DFT results

[LDA] perovskite BaSnO3, (110) film at +2% biaxial strain, space group Ibam, pseudocubic axes a ≤ b (remark: the same calculation in r2SCAN+rVV10 missed its lab check; the gap is narrow, which makes responses unsure; r2SCAN+rVV10 missed a lab check of how strain shifts anatase's soft mode): soft-mode share of the a-axis lattice permittivity = 0.26, fraction of the b-axis ionic permittivity due to the soft mode = 0.26, ratio of the soft-mode dielectric strength to the ionic permittivity along c = 0.36
[LDA] rutile TiO2 supercell (8 formula units) with 4 In and 4 Sb substituting for Ti atoms, lowest arrangement found, stress-free, space group P-421m, the ideal rutile cell's axes a ≤ b (remark: the same calculation in r2SCAN+rVV10 missed its lab check; the gap is narrow, which makes responses unsure; undoped rutile TiO2 comes out much too soft): soft-mode share of the a-axis lattice permittivity = 0.13, fraction of the b-axis ionic permittivity due to the soft mode = 0.13, ratio of the soft-mode dielectric strength to the ionic permittivity along c = 0.14